Calculated properties

With AM05+U, we obtain for an indium dopant on a cadmium site (next to 1 S and 3 Se) in MgCd$_5$S$_2$Se$_4$ (R3) (sublattice concentration 1/10) (remark: doubtful: the moment doesn't fit the electron count, so bands are partly filled on this k-mesh) a net spin magnetisation per cell of 0.778 μ_B and a largest local magnetic moment (spin contribution) of 0.171 μ_B. Calculations on a sulfur dopant on an oxygen site (next to 1 Mn and 2 Ti) in TiMnO$_4$ (P2$_1$/c) (sublattice concentration 1/24) with GGA-PBEsol yield a net spin magnetisation per cell of 0.000 μ_B and a largest local magnetic moment (spin contribution) of 2.368 μ_B. Calculations on a neutral vacancy on the sulfur sublattice (next to 3 Mn) in Mn$_2$SnS$_6$ (C2/m) (calculated in a cell of 27 atoms) with LDA (remark: doubtful: the moment doesn't fit the electron count, so bands are partly filled on this k-mesh) yield a net spin magnetisation per cell of 18.63 μ_B and a largest local magnetic moment (spin contribution) of 3.240 μ_B. Calculations on an iron dopant on a tantalum site (site 2 of 2) in BiTaO$_4$ (P$\bar{1}$) (dopant: Fe, 25%) with GGA-PBEsol yield a net spin magnetisation per cell of 5 μ_B and a largest local magnetic moment (spin contribution) of 3.744 μ_B. With r2SCAN+rVV10, we obtain for a neutral vacancy on the oxygen sublattice (site 2 of 4) in LiFeSiO$_4$ (Pc) (calculated in a cell of 28 atoms) a net spin magnetisation per cell of 20 μ_B and a largest local magnetic moment (spin contribution) of 3.891 μ_B. Calculations on a sulfur dopant on a bromine site in BaH$_5$O$_3$Br (P4/nmm) (sublattice concentration 1/4) with r2SCAN+D4 yield a net spin magnetisation per cell of 1 μ_B and a largest local magnetic moment (spin contribution) of 0.862 μ_B. With TM, we obtain for an erbium dopant on a strontium site in cubic perovskite SrTiO$_3$ (sublattice concentration 1/8) (remark: doubtful) a net spin magnetisation per cell of 2.644 μ_B and a largest local magnetic moment (spin contribution) of 2.607 μ_B. Calculations on a cadmium dopant on an aluminum site in orthorhombic GdAlO$_3$ (dopant: Cd, 12.5%) with GGA-PBEsol (remark: doubtful: the run may have ended in a false, metastable or unconverged electronic or spin state) yield a net spin magnetisation per cell of 57 μ_B. Calculations on a potassium dopant on a lanthanum site in La$_2$Sn$_2$O$_7$ (Fd$\bar{3}$m) (sublattice concentration 1/8) with vdW-DF2 yield a net spin magnetisation per cell of 1.983 μ_B and a largest local magnetic moment (spin contribution) of 0.183 μ_B. With r²SCAN, we obtain for a lead dopant on a silver site in AgCo$_2$GaF$_8$ (Cmmm) (sublattice concentration 1/4) (remark: not the ground state) a net spin magnetisation per cell of 23 μ_B and a largest local magnetic moment (spin contribution) of 2.597 μ_B. With HSE06, we obtain for a neutral Fe vacancy in Na2NiFeF7 (Imma) (44-atom cell) (remark: not the ground state) a net spin magnetisation per cell of 20 μ_B and a largest local magnetic moment (spin contribution) of 4.265 μ_B. With GGA-PBEsol, we obtain for a neutral vacancy on the magnesium sublattice (next to 12 Co and 4 Mg) in Mg$_3$NbCo$_8$ (P3m1) (calculated in a cell of 36 atoms) (remark: doubtful) a net spin magnetisation per cell of 25.41 μ_B. Calculations on a neutral vacancy on the arsenic sublattice (site 2 of 6) in In$_4$Al$_3$As$_6$Sb (Cm) (calculated in a cell of 42 atoms) with r²SCAN (remark: doubtful: the moment doesn't fit the electron count, so bands are partly filled on this k-mesh) yield a net spin magnetisation per cell of 0.875 μ_B and a largest local magnetic moment (spin contribution) of 0.089 μ_B. Calculations on a cobalt dopant on a copper site in ScAgCuIn (F$\bar{4}$3m) (sublattice concentration 1/8) with r²SCAN (remark: doubtful) yield a net spin magnetisation per cell of 1.515 μ_B. With GGA-PBEsol, we obtain for a neutral vacancy on the potassium sublattice (site 2 of 2) in K$_2$NaInBr$_4$ (P2/m) (calculated in a cell of 32 atoms) (remark: doubtful: the moment doesn't fit the electron count, so bands are partly filled on this k-mesh) a net spin magnetisation per cell of 0.852 μ_B and a largest local magnetic moment (spin contribution) of 0.075 μ_B. With r²SCAN, we obtain for a neutral vacancy on the boron sublattice in Ba$_2$PbB$_6$O$_{12}$ (R$\bar{3}$) (calculated in a cell of 42 atoms) a net spin magnetisation per cell of 1 μ_B and a largest local magnetic moment (spin contribution) of 0.445 μ_B.